First-principles data

With r2SCAN, we obtain for Li6MnN4 in P-43m a mass per unit volume of 2.29 g cm⁻³, an energy relative to the most stable decomposition products of 35 meV per atom, an energy of cohesion of 3.51 eV atom⁻¹ and a density of states at the Fermi level of 0.24 per eV per atom.

In the lab, CrSi (P213) shows a formation enthalpy of -53.3 kJ/mol, or -0.276 eV/atom (298 K, Knudsen effusion mass spectrometry). Calculations on CrSi (chromium monosilicide) in Cmcm with r2SCAN yield a formation enthalpy of -0.10 eV atom⁻¹.

Calculations on CuFeSc2O5 in P-6m2 with r2SCAN+U yield a largest atomic magnetic moment of 3.76 μB and a magnetic energy difference ΔE = E_other − E_FM (lowest-energy other order) of -247 meV per magnetic atom.

With r2SCAN, we obtain for LiAlB4C4 in P21/c a formation enthalpy of -0.19 eV atom⁻¹.

Calculations on CoSnSi2 in P4/mmm with r2SCAN yield a theoretical VBM–CBM gap of 0.00 eV.

Calculations on YMn3O5 in P63/mmc with r2SCAN yield a mass per unit volume of 4.80 g cm⁻³, an energy relative to the most stable decomposition products of 25 meV per atom and an energy of cohesion of 5.62 eV atom⁻¹.

Calculations on AuAl5Si4 in Cmcm with r2SCAN yield a volume of 18.7 Å3/atom.

Calculations on NbInSn in Fddd with r2SCAN yield a volume of 23.4 Å3/atom.

Calculations on NiSO4·H2O in C2/c with r2SCAN+rVV10 (remark: the magnetic order is undecided) yield a net magnetization of 0.22 Bohr magnetons per atom.

Calculations on MnF4 (manganese(IV) fluoride) in Cmce with r2SCAN+U yield a volume of 11.7 Å3/atom.

Calculations on AlWO5 in P21/c with r2SCAN+rVV10 yield a formation enthalpy of -2.46 eV atom⁻¹.

Calculations on LiTmTa5 in P4mm with r2SCAN (remark: 4f levels left out) yield a theoretical VBM–CBM gap of 0.00 eV.

Calculations on B2 VRu in Pm-3m (treated as non-magnetic) with r2SCAN yield a mass per unit volume of 9.48 g cm⁻³, an energy of cohesion of 5.76 eV atom⁻¹ and a density of states at the Fermi level of 1.482 per eV per atom.

With r2SCAN, we obtain for SmRu2Al2B in P4/mmm (remark: 4f levels left out) a theoretical VBM–CBM gap of 0.00 eV.

With r2SCAN+rVV10, we obtain for SnVO3F in Pmn21 a formation enthalpy of -2.46 eV atom⁻¹.

With r2SCAN, we obtain for FeNi4Sn4 in P63/mmc a mass per unit volume of 8.74 g cm⁻³, an energy relative to the most stable decomposition products of 68 meV per atom, an energy of cohesion of 4.12 eV atom⁻¹ and a density of states at the Fermi level of 0.39 per eV per atom.

With r2SCAN, we obtain for NbIn5Al in Pmm2 a volume of 23.6 Å3/atom.

With r2SCAN, we obtain for SrLa2ZnO5 in Pbcm a mass per unit volume of 6.59 g cm⁻³ and an energy of cohesion of 5.80 eV atom⁻¹.

With r2SCAN+rVV10, we obtain for Y2ZrGeTe6 in C2 a volume of 32.9 Å3/atom.

With PBEsol+DMFT at 600 K with a fixed double counting, we obtain for Mn3Be3C in Fd-3m (double counting: fixed, bands: pbesol, kelvin: 600) a proportion of states on the magnetic ions at the poorer edge of the DMFT band gap, defined as 0 if the gap is absent or set by a broad band of 0.00 %.

With r2SCAN, we obtain for Al2WO5 in P-1 a volume of 10.4 Å3/atom.

Calculations on ZnAl2SnO6 in Cm (treated as non-magnetic) with r2SCAN+rVV10 yield a volume of 10.2 Å3/atom.

Calculations on KCuFe2S4 in Cc with r2SCAN yield a mass per unit volume of 3.00 g cm⁻³ and an energy of cohesion of 3.99 eV atom⁻¹.

With r2SCAN+U, we obtain for Gd2VO5 in P21/c a formation enthalpy of -3.35 eV atom⁻¹.

Calculations on GdIrO3 in Cmcm with r2SCAN yield a theoretical VBM–CBM gap of 1.43 eV.

Calculations on Sc3Hf4N8 in C2/m with r2SCAN yield a theoretical VBM–CBM gap of 0.00 eV.

Calculations on TiRu2Te6 in Pnnm (treated as non-magnetic) with r2SCAN+rVV10 yield a mass per unit volume of 7.41 g cm⁻³, an energy of cohesion of 4.05 eV atom⁻¹ and a density of states at the Fermi level of 0.53 per eV per atom.

With r2SCAN, we obtain for Mg3B6C8 in P21/c a mass per unit volume of 2.43 g cm⁻³, an energy relative to the most stable decomposition products of 25 meV per atom and an energy of cohesion of 6.25 eV atom⁻¹.

Calculations on LiFeAlH6 in R3 with RPA on RPBE's orbitals, for r2SCAN's lowest face yield a RPA surface energy of 0.66 J/m^2.

With r2SCAN, we obtain for Ga2V2S5 in R-3m a formation enthalpy of -1.03 eV atom⁻¹.

Calculations on AlGe4 in Cmcm with r2SCAN yield a formation enthalpy of 0.02 eV atom⁻¹.

With r2SCAN, we obtain for Mn3Pd (10-14) in R-3m an E_vac − E_F of 4.09 eV.